{"formula": "non-crystalline InGaZnO4 formed by cooling at 3 kelvin per picosecond", "case": "O atom (bonded to 1 Ga and 3 Zn; 3.59 Å from the defect) at interstitial H (charge -1; as H on metal; nearest metals Ga at 1.6 Å, Zn at 2.0 Å, Ga at 2.7 Å, Ga at 2.8 Å and Zn at 3.0 Å)", "xc": "r²SCAN", "remark": "not checked against measurements; a learned potential made the glass; usually not the lowest form at this charge; without the cell's charged background, about 0.2 eV higher per unit of positive charge; with the core hole its sign may differ", "initial-state contribution to the O 1s binding energy shift from the average over O atoms in the defect-free film [eV]": 0.38, "initial-state ΔBE(O 1s) vs. the same atom without the defect [eV]": 0.08}